First-principles data

Q: What does DFT-LDA give for ordered Si1.5Ge1.5N4 (Pm, No. 6) (+1% (001) biaxial strain)?
A: The hole effective mass mh* harmonically averaged over directions is 1.153 mₑ.